Computed values

| Compound | Case | Functional | Remark | Binding energy (positive if bound) relative to interstitial F 5.1 Å into the GaN (Fermi level at mid-gap of GaN) [eV] | Binding energy (positive if bound) relative to interstitial F 5.1 Å into the GaN (Fermi level at the CBM of GaN) [eV] |
|---|---|---|---|---|---|
| N dangling bond (backed by three Ga) with added F near the interface of Al2O3 on GaN(0001) | 1.3 Å into the GaN from interface 2, the N face, (000-1), of GaN against Al2O3 | r2SCAN | one site in one model; the site was built around H, so may be tight; a lower structure may be missing; the passivant doesn't stay bonded at the defect; the defect moves or rebonds away from this site; not checked against measurements | 1.87 | 1.61 |